Within ωB97M-V/SMD//B3LYP-D4, the first transition state in the aqueous cleavage of the Si-C bond of Si(OH)3-CH3 (a cluster model of a low-k organosilicate) by HF (4 further explicit waters, etchant at 1 mol/L, associative path; at this point: Si-F forms and 2 H transfers) is found to have a Wiberg bond order between the central Si and the leaving C of 0.78, an IAO partial charge of the central Si of 1.82 e, an IAO atomic charge on the departing C atom of -0.93 e and a Wiberg bond order of the Si–F bond being formed of 0.39.
the first transition state in the aqueous cleavage of the Si-C bond of SiF3-C6H5 (a cluster model of a low-k film, as made or after a plasma) by acid hydrolysis with H3O⁺ (3 further explicit waters, etchant at 1 mol/L, associative path; at this point: Si-O forms) was studied in ωB97M-V/SMD//B3LYP-D4, where its Wiberg bond order between the central Si and the leaving C equals 0.78, its IAO partial charge of the central Si equals 1.96 e, its IAO atomic charge on the departing C atom equals -0.47 e and its Wiberg bond order of the Si–O bond being formed equals 0.21.
the third transition state in the aqueous cleavage of the Si-C bond of SiF3-CH2Si(OH)3 (a cluster model of SiC or SiCO) by F⁻ (3 further explicit waters, etchant at 1 mol/L, associative path; at this point: Si-C breaks and H transfer) was studied in ωB97M-V/SMD//B3LYP-D4, where its Wiberg bond order between the central Si and the leaving C equals 0.37, its IAO partial charge of the central Si equals 1.98 e and its IAO atomic charge on the departing C atom equals -1.18 e.